We ran PBE on the (110) surface plane of RuPtAuCu (Pmm2) (4.5 Å thick) and found that its ⟨dNN⟩ is 2.597 angstrom, its slab thickness between the outermost nuclei is 2.565 angstrom and its closest atom–atom distance is 2.392 angstrom.
When a 2D sheet of CdPbSn2Cl8 is calculated with PBE, the ⟨dNN⟩ is 2.774 angstrom, the z_max − z_min of the atomic positions is 3.094 angstrom, the cell parameter a is 8.436 angstrom, the length of lattice vector b is 14.61 angstrom, the mean separation ⟨d⟩ between lead and its 6 closest neighbors is 2.927 angstrom and the mean separation ⟨d⟩ between cadmium and its 6 closest neighbors is 2.699 angstrom.